Compound	Space group	Case	Functional	Remark	Result
Co2Al3	P-3m1	-	optB88-vdW	-	DOS near EF (about ±0.4 eV) 0.728 states/eV per atom
In6Ga2TeSe7	-	neutral Te antisite on the Ga site (TeGa) (next to 1 In, 1 Se and 2 Te) in a sheet, 32-atom simulation cell	PBEsol	-	total spin moment ms of the cell 1 μ_B; maximum spin magnetic moment on a single atom 0.311 μ_B
InAl5P4Sb2	P3m1	neutral In-on-P antisite (site 4 of 4), 48-atom cell	r2SCAN	-	mean outward displacement of first-shell atoms from the defect site 0.133 Å; greatest distance moved by any host atom 0.235 Å
Zr4NbZn3	P4/mmm, no. 123	Nb-site Ta (TaNb), 1/4 substitution	HSE03	-	DOS near EF (about ±0.4 eV) 0.734 states/eV per atom
CsCdInP2	C2/m, no. 12	-	r2SCAN	-	theoretical max. energy gap near EF 0.920 eV; theoretical energy separation between the highest filled and lowest empty states 0.920 eV
VW8	I4/mmm, no. 139	(110) surface plane, 6.6 Å thick film	r2SCAN	-	work function φ 4.9 eV
α-Sn	Fd-3m	Zn substituting for Sn, 1 in 32	HSE06	doubtful	DOS near EF (about ±0.4 eV) 0.232 states/eV per atom
NbNi	Pmma	-	SG4	-	DOS near EF (about ±0.4 eV) 1.003 states/eV per atom